{"compound": "adsorbate-free anatase TiO2(001)", "system": "etch step *TiBr3 + HBr(g) → *TiBr3-Br + H (on 1 O), where Br is shared with Ti (HBr splitting its H-Br bond; once the site has reacted with 3 HBr), lateral cell area of 1.28 nm²", "method": "HSE06-D3(BJ)//r2SCAN+rVV10", "remark": "not checked against measurements; the surface is metastable, as it has a lower form", "adsorption energy of the unreacted molecule (negative = exothermic) [eV]": -0.66}
{"compound": "bare β-Si3N4(0001)", "system": "band of the N-C stretch of CH2 bonded to C and N (mixed with the N-C stretch of CH3 bonded to N; the highest in wavenumber of 4 such; one mode per cell) at the reacting site after the step Hf(NEtMe)4 → Hf(NEtMe)3* + NEtMe*, 1.5 nm² cell", "method": "r2SCAN+rVV10", "remark": "the product may have lower forms", "average length of the bonds undergoing the stretching vibration [angstrom]": 1.452, "k_∥ (Cartesian, interatomic, along the bond) [eV/Å²]": 18.6, "share of the assigned vibration in the band [%]": 43}
{"compound": "O vacancy in the interfacial region of orthorhombic HfO2(100) on amorphous SiO2", "system": "o-HfO2, d = 1.8 Å from interface 1, 3 Hf neighbours", "method": "HISS", "remark": "one site in one model; the same calculation in HSE06 missed its lab check", "effective correlation energy U (negative for negative-U behavior), charge state 0 [eV]": 1.39, "effective correlation energy U (negative for negative-U behavior), charge state -1 [eV]": -0.51}
{"compound": "a-WO3", "system": "one He atom, bottleneck geometry for a single cell: centre to nearest atom of the empty glass 4.13 Å, shortest guest–glass separation He···O 4.14 Å", "method": "r2SCAN+rVV10", "remark": "a learned potential made the glass; its cells are open ones, with large voids; the barrier is only a lower bound for its path; a lower path may be missing; the top is approximate, as no saddle converged", "jump length across the barrier [angstrom]": 1.5, "maximum net host-atom displacement Δr_max for the jump [angstrom]": 0.0, "E_m of that single hop from its higher-energy site (coarser settings) [eV]": 0.00, "hopping barrier for that one jump from its deeper minimum, using coarser settings [eV]": 0.00}
{"compound": "hydroxylated monoclinic HfO2(-111), with 2.3 terminal OH and 2.3 bridging OH per nm²", "system": "band of the Hf-O stretch of OH bonded to Hf (one mode per cell) at the reacting site before the step O-H* + TaCl5 → O-TaCl4* + HCl, 1.3 nm² cell", "method": "DFT-PBEsol", "remark": "not checked against measurements; less sure, as it couples to atoms that were held", "IR intensity per cell from the dynamic dipole normal to the surface [km/mol]": 23}
{"compound": "wurtzite AlN", "space_group": "#186", "system": "C replacing N complexed with B replacing Al (C_{N}–B_{Al}), charge 0, spin 1/2, about C1 symmetry, nucleus: C with 1 B at 1.65 Å and 3 Al at 2.00 to 2.10 Å, part of the defect and with the most spin", "method": "hybrid DFT (HSE06)", "¹³C isotropic hyperfine parameter a_iso [MHz]": 33.7, "b(¹³C) (where A∥ = a + 2b) [MHz]": 55.7, "Voronoi spin population of the atom [electrons]": 0.621, "s-projected spin magnetization within the atom's PAW sphere [electrons]": 0.016, "p-projected spin magnetization within the atom's PAW sphere [electrons]": 0.312}
{"compound": "clean (100) surface of germanium with p(2×2) ordering of buckled dimers", "system": "Cl atom (bonded to Ge of the surface) of the adsorbed product of the step SiCl3* → SiCl2* + Cl* (earlier: Si2Cl6 dissociates at its bond to SiCl3; SiCl3 = trichlorosilyl), adsorbate coverage of 0.78 per nm²", "method": "HSE06 ΔSCF on r2SCAN+rVV10 geometries", "remark": "its lab check passed, but had no case like this; the product may have lower forms", "binding energy E_b of the chlorine 2p3/2 level with respect to the vacuum level of the surface without adsorbates (calibrated to one measured line) [eV]": 203.01}
{"compound": "Ir(CH2CHCH2)3* → Ir(CH2CHCH2)2(CH2CHCH)* + H* on Ir(111) precovered with 3.1 CH2CHCH2/nm²", "system": "simulation cell of 1.61 nm² in the surface plane", "method": "r2SCAN+rVV10//rev-vdW-DF2", "remark": "the same calculation in rev-vdW-DF2 missed its lab check on clean surfaces' barriers; the barrier may be far too high, as the path may not begin at the reactant's lowest pose; the clean surface was searched harder than the layer; it binds differently on the clean surface", "transition-state destabilisation relative to the clean surface, both energies referenced to the gas (positive = less stable) [eV]": 0.89}
{"compound": "amorphous SiOCN (hydrogen content 11 at.%, cell composition Si40O40N18C10H14)", "system": "reaction Si-C + H2S → Si-SH + H-C of one molecule with one Si-C bond, typical Si–C bond (1.88 Å), Si coordinated by 2 O + 1 N + 1 C, leaving C coordinated by 4 Si, angles to the bond 105°, 111° and 122°", "method": "transition-state theory on r2SCAN+rVV10", "remark": "not checked against measurements; the glass is a bond-switching model; no tunnelling or back reaction", "log10(A/s⁻¹) at 900 °C (ZPE term included in A)": 12.2}
{"compound": "monoclinic O2Zr", "space_group": "#14", "system": "Sr replacing Zr complexed with Nb replacing Zr (Sr_{Zr}–Nb_{Zr}), charge 0, spin 1/2, about C1 symmetry, nucleus: Sr with 7 O at 2.34 to 2.47 Å, part of the defect, 2.38 Å from the atom with the most spin", "method": "DD-PBE0 on HSE06 geometries", "remark": "this charge is never the stable one", "Voronoi spin population of the atom [electrons]": 0.017}
{"compound": "pristine GaP(110)", "system": "reaction GeH4(g) → GeH3* + H* (dissociative adsorption; GeH3 goes to the Ga atom and H to the P atom) at two bonded surface atoms (bare Ga and bare P), periodic cell with a 1.25 nm² cross section", "method": "RPBE//r2SCAN+rVV10", "remark": "r2SCAN+rVV10 missed its lab check on barriers", "energy barrier relative to the adsorbed reactants [eV]": 1.24, "E_TS relative to the separated reactants [eV]": 1.34, "barrier ΔE‡ to the back reaction [eV]": 0.92, "overall activation energy (maximum energy increase from any state to any later state) [eV]": 1.34}
{"compound": "gaseous Cu(acac)(thf)", "system": "name: (acetylacetonato)(tetrahydrofuran)copper", "method": "B2GP-PLYP-D3(BJ)//ωB97X-D3(BJ)", "remark": "not checked against measurements; the ion is at best metastable; a dipole-bound anion wouldn't show in this basis", "adiabatic electron affinity for forming the anion as weakly bound fragments [eV]": -0.32}